First-principles data

| Crystal | Symmetry | System | Theory | Remark | Voronoi spin population of the atom [electrons] |
|---|---|---|---|---|---|
| HfO2 | Pca21, #29 | complex formed by a F-on-O substitution and an O-site vacancy, charge 0, spin 1/2, on the O site with 3 Hf at a mean 2.10 Å and the O site with 4 Hf at a mean 2.18 Å, about C1 symmetry, nucleus: Hf with 6 O at 2.03 to 2.23 Å, 3.35 Å from the atom with the most spin | r2SCAN on HSE06 geometries | the electron may be partly the host's own | 0.136 |
| 4H-SiC | P63mc, #186 | complex formed by an Al-on-Si substitution and a vanadium-on-Si substitution, 4H polytype, charge -1, spin 1/2, on the hexagonal site of Si and the quasi-cubic site of Si, about Cs symmetry, nucleus: Si with 4 C at 1.86 to 1.89 Å, 3.1 Å from the atom with the most spin, mean of 4 alike | PBEsol on HSE06 geometries | - | 0.010 |